Calculations on ZrTi₅Zn₄ (space group P4/mmm, No. 123) with DFT-r2SCAN yield a colour CIELAB (L*) of 79, a colour CIELAB (a*) of 1, a colour CIELAB (b*) of 1 and a colour CIELAB (C*) of 1.
With DFT-r2SCAN, we obtain for Pd3PtAg3 (space group R-3) a colour CIELAB (L*) of 82, a colour CIELAB (a*) of 0.00, a colour CIELAB (b*) of 4 and a colour CIELAB (C*) of 4.
Calculations on B2 LaCd with DFT-r2SCAN yield a colour CIELAB (L*) of 82, a colour CIELAB (a*) of -7, a colour CIELAB (b*) of 6 and a colour CIELAB (C*) of 9.
Calculations on Hf₂ZrIrAu₂Ga₃ (space group Amm2, No. 38) with DFT-r2SCAN yield a colour CIELAB (L*) of 75, a colour CIELAB (a*) of -2, a colour CIELAB (b*) of 2 and a colour CIELAB (C*) of 3.
With r²SCAN+rVV10, we obtain for Pu₂SbTe (space group P4/mmm, No. 123) a colour CIELAB (L*) of 65, a colour CIELAB (a*) of -1, a colour CIELAB (b*) of 6 and a colour CIELAB (C*) of 6.
Calculations on SrAu₂Al (space group Pnma, No. 62) with DFT-r2SCAN yield a colour CIELAB (L*) of 80, a colour CIELAB (a*) of 3, a colour CIELAB (b*) of 1 and a colour CIELAB (C*) of 3.
With DFT-r2SCAN, we obtain for Sc2PtGa3 (space group Pmm2) a colour CIELAB (L*) of 78, a colour CIELAB (a*) of 1, a colour CIELAB (b*) of 4 and a colour CIELAB (C*) of 4.
With DFT-r2SCAN, we obtain for ZrRhPdZn (space group I4̄m2, No. 119) a colour CIELAB (L*) of 76, a colour CIELAB (a*) of -1, a colour CIELAB (b*) of 1 and a colour CIELAB (C*) of 1.
Calculations on HfNbCu₂Si₄ (space group P4mm, No. 99) with DFT-r2SCAN yield a colour CIELAB (L*) of 78, a colour CIELAB (a*) of 5, a colour CIELAB (b*) of 3 and a colour CIELAB (C*) of 5.
With DFT-r2SCAN, we obtain for La2Ni4AgGe3 (space group P-4m2) a colour CIELAB (L*) of 77, a colour CIELAB (a*) of 1, a colour CIELAB (b*) of 10 and a colour CIELAB (C*) of 10.
Calculations on LaMgCdGe₂ (space group I4̄m2, No. 119) with DFT-r2SCAN yield a colour CIELAB (L*) of 79, a colour CIELAB (a*) of 0.00, a colour CIELAB (b*) of 6 and a colour CIELAB (C*) of 6.
With DFT-r2SCAN, we obtain for LaMgPd₄Sb₂ (space group R3̄m, No. 166) a colour CIELAB (L*) of 71, a colour CIELAB (a*) of 5, a colour CIELAB (b*) of 4 and a colour CIELAB (C*) of 7.